HfN (P-6m2) / PBE / density of states within about 0.4 eV of the Fermi energy 0.630 states/eV per atom
MgW (Cmmm), Ag substituting for Mg, under -1% of biaxial strain in the (010) plane, 1 in 18 / PBEsol / density of states within about 0.4 eV of the Fermi energy 0.579 states/eV per atom
LiPdGa2 (Fm-3m) / AM05 / density of states within about 0.4 eV of the Fermi energy 0.250 states/eV per atom
Li3Ag (Fm-3m) / LAK / density of states within about 0.4 eV of the Fermi energy 0.332 states/eV per atom
NbW2CN2 (C2) / r2SCAN+D3(BJ)-ATM+SOC / density of states within about 0.4 eV of the Fermi energy 0.261 states/eV per atom
Pt2Pd4GeSi2 (Amm2), zinc on the platinum site (4-fold site), substituted fraction x = 1/8 / r2SCAN / density of states within about 0.4 eV of the Fermi energy 0.173 states/eV per atom
Ta8C5 (R-3m) / BLYP / density of states within about 0.4 eV of the Fermi energy 0.443 states/eV per atom
Au2ZnSiO4 (P-3m1), nitrogen on the oxygen site (3-fold site), N doping level: 6.25% / PBE+D3(BJ) (remark: doubtful) / density of states within about 0.4 eV of the Fermi energy 0.422 states/eV per atom
Ge7Si (R3), neutral vacant silicon site, 32-atom supercell / r2SCAN / density of states within about 0.4 eV of the Fermi energy 0.192 states/eV per atom
NbWS2Se2 (Pm) / r2SCAN+rVV10 / density of states within about 0.4 eV of the Fermi energy 0.358 states/eV per atom
Ge3Sb2Se6 (Cm), cadmium on the antimony site (site 1 of 2), substituted fraction x = 1/6 / r2SCAN+rVV10 / density of states within about 0.4 eV of the Fermi energy 0.107 states/eV per atom
Ti6Ni16Ge7 (Fm-3m), molybdenum on the titanium site, substituted fraction x = 1/6 / PBEsol / density of states within about 0.4 eV of the Fermi energy 0.743 states/eV per atom
ZrAl3-type MgPd3 / PBEsol (remark: doubtful) / density of states within about 0.4 eV of the Fermi energy 0.712 states/eV per atom
CuZnO2 (P-4m2), gallium on the zinc site, 25% Ga doping, +1% biaxial strain in the (001) plane / r2SCAN / density of states within about 0.4 eV of the Fermi energy 0.515 states/eV per atom
Si7C (P-43m), neutral Si-on-C antisite, 32-atom cell / PBE / density of states within about 0.4 eV of the Fermi energy 0.053 states/eV per atom
CsCl-type RuSi, arsenic on the silicon site, substituted fraction x = 1/16 / PBEsol / density of states within about 0.4 eV of the Fermi energy 0.195 states/eV per atom